First-principles data

We ran HSE06 on r2SCAN geometries on an O atom (bonded to 2 Ga and 1 Zn; 3.43 Å from the defect) at an O vacancy holding one H (charge +1; as H on metal; the missing O was bonded to 2 In and 1 Ga; nearest metals In at 2.0 Å, In at 2.2 Å, Ga at 2.9 Å, Ga at 3.1 Å and Zn at 3.2 Å) in reduced-density amorphous InGaZnO4 (ρ = 5.53 g cm⁻³) (remark: such values missed their lab check; a learned potential made the glass) and found that its nuclear quadrupole coupling constant C_Q of ¹⁷O is -5.36 MHz.